{"formula": "orthorhombic CaInI₃", "sg": "Cmcm, orthorhombic", "case": "(001)-oriented surface", "xc": "r²SCAN+rVV10", "surface energy [J/m²]": 0.2}
{"formula": "Hf2InC MAX phase", "sg": "P63/mmc", "case": "(10-10) surface", "xc": "r²SCAN+rVV10", "surface energy [J/m²]": 2.2}
{"formula": "orthorhombic ordered Hg₀.₂Zn₀.₈Te₀.₂Se₀.₈", "sg": "Imm2, orthorhombic", "case": "(010)-oriented surface", "xc": "DFT (r2SCAN)", "surface energy [J/m²]": 0.3}
{"formula": "triclinic Ca₁₆FeSi₇O₃₂", "sg": "P1, triclinic", "case": "(001)-oriented surface", "xc": "DFT (r2SCAN)", "surface energy [J/m²]": 1.0}
{"formula": "monoclinic CsYW₂O₈", "sg": "C2/c, monoclinic", "case": "(11-2)-oriented surface", "xc": "DFT (r2SCAN)", "surface energy [J/m²]": 0.6}
{"formula": "orthorhombic Pr₃Cu₄Si₄", "sg": "Immm, orthorhombic", "case": "(121)-oriented surface", "xc": "DFT (r2SCAN)", "surface energy [J/m²]": 1.2}
{"formula": "Ag2CuAsSe4", "sg": "I-4", "case": "(114) surface", "xc": "DFT (r2SCAN)", "surface energy [J/m²]": 0.3}
{"formula": "rhombohedral SnSb₃", "sg": "R3m, rhombohedral", "case": "(10-14)-oriented surface", "xc": "r²SCAN+rVV10", "surface energy [J/m²]": 0.5}